According to HSE06-D3(BJ)//r²SCAN+rVV10, the etch step (*NH)(*O)2SiF + CH3F(g) → (*NH)(*O)SiF2 + *OCH3 (CH3F breaking the Si-O back bond; NH in place of one of the site's O neighbours) on α-cristobalite SiO2(101) with 4.9 single silanols per nm² (1.63 nm² cell) has a calculated gap of the thin slab with its surface states (before the step) of 6.91 eV, a highest occupied level of the slab (before the step, relative to vacuum) of -8.25 eV, a lowest unoccupied level of the slab (before the step, relative to vacuum) of -1.34 eV, a calculated gap of the thin slab with its surface states (at the transition state) of 3.01 eV and a calculated gap of the thin slab with its surface states (with the products adsorbed) of 6.76 eV.